Simulation summary

GeO8SrV2 in #15 / r2SCAN / incompressibility 72 GPa
Y3Pt12Sn in P4/mmm, 119Sn Mössbauer spectrum / r2SCAN / chemical isomer shift of tin relative to SnO2 or CaSnO3 1.44 mm/s / quadrupole splitting ΔEQ of Sn 0.10 mm/s / main component Vzz of the EFG tensor at Sn -1.25 ×10²¹ V/m² / asymmetry parameter of the electric field gradient at Sn 0.00